First-principles data

When TiPd2O6 (P-31m) is calculated with MACE-MPA-0+D3(BJ) (machine-learned potential), the volume is 11 Å³ per atom. When W3Se4STe (Cm) (at 4 GPa) is calculated with rev-vdW-DF2, the volume is 20 Å³ per atom. We ran TPSS on SrZrTeO6 (P312) (at 6 GPa) and found that its volume is 14 Å³ per atom. When Ge6Se5Te (C2/m) (-2% biaxial strain in the (010) plane) is calculated with MACE-MPA-0 (machine-learned potential), the volume is 23 Å³ per atom.